Computed values

| Crystal | Theory | Remark | Shortest distance to an Ru atom at the transition state of the lowest-barrier hop [Å] | Δz from the clean surface's topmost atom, at the saddle point of the hop with the lowest activation energy [Å] | q_Bader at the saddle point of the easiest hop [e] | Size of the adatom's Hirshfeld spin moment at the activated state of the easiest hop [Bohr magnetons] |
|---|---|---|---|---|---|---|
| single Co adatom on Ru(0001) with 0.25 ML Cu substituted into the top layer | r²SCAN+rVV10 | the slab's magnetism may be an artefact; the added element's arrangement is assumed | 2.33 | 1.75 | 0.22 | 2.24 |